Computed values

r2SCAN predicts that monoclinic Lu2Na2B2TeO10 (P21/c, #14) has a ρ of 5.91 g/cm^3, an energy relative to competing phases of -27 meV/atom and a cohesive energy per atom of 5.80 eV per atom.